DFT results

At the vdW-DF-cx level, Mo2PtNi in Pmmm shows a ΔE$_f$ of -0.15 eV/atom.
According to MACE-MPA-0 (machine-learned potential), NiPt$_2$TiSi$_4$ in No. 6 has a ΔE$_f$ of -0.58 eV/atom.
According to DFT-PBE, Fe$_4$MgCaO$_8$ in No. 160 has a ΔE$_f$ of -1.65 eV/atom.
According to DFT-PBE, LT-PtTiGe has a ΔE$_f$ of -0.87 eV/atom.
At the MACE-MPA-0 (machine-learned potential) level, InV$_4$C$_3$ in No. 194 shows a ΔE$_f$ of -0.45 eV/atom.
According to MACE-MPA-0 (machine-learned potential), GeSi$_7$C$_8$ in No. 156 has a ΔE$_f$ of -0.18 eV/atom.
According to DFT (LDA), a two-dimensional (2D) nanosheet of Bi$_2$As$_4$Se$_6$Te$_3$ (remark: doubtful: it includes the strain energy of another functional's geometry) has a ΔE$_f$ of -0.04 eV/atom.
At the RPBE level, ZrSiC$_2$ in No. 186 (remark: doubtful: it includes the strain energy of another functional's geometry) shows a ΔE$_f$ of -0.05 eV/atom.
At the DFT-PBEsol level, VTiSi$_2$ in No. 47 shows a ΔE$_f$ of -0.49 eV/atom.
According to r2SCAN+D3(BJ), Al$_3$B$_5$Sb$_8$ in No. 156 has a ΔE$_f$ of 0.43 eV/atom.
At the DFT (LDA) level, ZnCd$_3$Te$_4$ in No. 156 (remark: doubtful: it includes the strain energy of another functional's geometry) shows a ΔE$_f$ of -0.34 eV/atom.
According to DFT (LDA), CSi$_9$ in No. 119 (remark: doubtful: it includes the strain energy of another functional's geometry) has a ΔE$_f$ of 0.17 eV/atom.